Simulation summary

## Sr2Bi2O7 (#74)
r2SCAN results
remark: doubtful
hole mass (harmonic mean over directions): 1.985 m_e

## Sr2CaB2O6 (#12)
r2SCAN+D4 results
remark: doubtful
hole mass (harmonic mean over directions): 1.667 m_e

## ZrTiSnS6 (#156)
vdW-DF3-opt1 results
hole mass (harmonic mean over directions): 0.847 m_e

## AlPS2Se2 (C2)
r2SCAN+D3(BJ) results
remark: doubtful
hole mass (harmonic mean over directions): 0.821 m_e

## Ba2SrSc4O9 (#166)
r2SCAN results
hole mass (harmonic mean over directions): 1.248 m_e
highest zone-centre vibration of the computed cell: 748.4 cm⁻¹

## Rh2Bi2SeS (P21)
PBEsol results
remark: doubtful: the gap is so narrow that the bands may be inverted
hole mass (harmonic mean over directions): 0.315 m_e

## In2Si4O11 (#2)
TASK results
remark: doubtful
hole mass (harmonic mean over directions): 8.721 m_e

## K2Li2SSe (P4mm)
PBEsol results
remark: doubtful
hole mass (harmonic mean over directions): 1.019 m_e

## In5GaAs2Sb4 (#8)
HISS+SOC results
remark: doubtful: the gap is so narrow that the bands may be inverted
hole mass (harmonic mean over directions): 0.049 m_e

## Sr2CAs2BrI (#8)
GLLB-SC results
hole mass (harmonic mean over directions): 0.600 m_e

## Ag3AuSe2 (#155)
PBEsol results
hole mass (harmonic mean over directions): 0.698 m_e
shear modulus (Hill average): 5.41 GPa
Young's modulus (Hill average): 15.71 GPa
elastic constant C11: 85.77 GPa
elastic constant C12: 69.65 GPa

## Ca2CdSe2F2 (P-4m2)
r2SCAN results
remark: doubtful
hole mass (harmonic mean over directions): 1.068 m_e

## ZrGeO4 (Cmmm)
LDA results
hole mass (harmonic mean over directions): 1.658 m_e

## MgCdHg2Te4 (#111)
r2SCAN results
hole mass (harmonic mean over directions): 0.165 m_e
highest zone-centre vibration of the computed cell: 244.2 cm⁻¹
energy of mixing from MgCd3Te4 and MgHg3Te4 in the P-43m structure: 1.644 meV/atom

## Al6NP5 (Pmm2)
r2SCAN results
hole mass (harmonic mean over directions): 0.423 m_e

## Li2AgAsS4 (#121)
PBEsol results
hole mass (harmonic mean over directions): 1.326 m_e
shear modulus (Hill average): 13.74 GPa
Young's modulus (Hill average): 37.12 GPa
elastic constant C11: 58.65 GPa
elastic constant C12: 41.94 GPa

## GaSbTa2O8 (#3)
PBEsol results
hole mass (harmonic mean over directions): 1.043 m_e
highest zone-centre vibration of the computed cell: 826.8 cm⁻¹

## ordered Sr0.75Ca0.25H2 (#139)
r2SCAN+D3(BJ)-ATM results
hole mass (harmonic mean over directions): 0.346 m_e

## Mg3ZnS3Te (#6)
rMS-RPBEl results
remark: doubtful: the cell isn't fully relaxed
hole mass (harmonic mean over directions): 0.407 m_e

## AgGaI4 (#82)
SOGGA results
hole mass (harmonic mean over directions): 0.721 m_e

## MgHfO3 (#148)
PBEsol results
remark: doubtful
hole mass (harmonic mean over directions): 2.099 m_e

## La5AgS8 (#216)
r2SCAN results
hole mass (harmonic mean over directions): 2.189 m_e

## Zn4S2SeTe (Amm2)
WC results
hole mass (harmonic mean over directions): 0.256 m_e

## CdZn3Se3Te (R3m)
PBEsol results
hole mass (harmonic mean over directions): 0.197 m_e

## In3NbS4 (#217)
r2SCAN+rVV10 results
hole mass (harmonic mean over directions): 1.462 m_e

## Ba2In2O5 (#12)
PBEsol results
remark: doubtful: two programs disagree under PBEsol
hole mass (harmonic mean over directions): 1.394 m_e

## Mg4O3F2 (#12)
PBEsol+D3 results
hole mass (harmonic mean over directions): 2.485 m_e

## RbMgSbI6 (#149)
r2SCAN-L results
remark: doubtful
hole mass (harmonic mean over directions): 3.997 m_e

## Ca2HfSnO6 (#12)
HLE17 results
remark: doubtful
hole mass (harmonic mean over directions): 2.736 m_e

## RbZnAuS2 (#67)
r2SCAN results
remark: doubtful
hole mass (harmonic mean over directions): 0.421 m_e

## Sr2AuO2Cl (R-3m)
r2SCAN+D3(BJ) results
remark: doubtful
hole mass (harmonic mean over directions): 6.102 m_e

## Mg4TaNbN6 (#8)
LDA results
hole mass (harmonic mean over directions): 1.986 m_e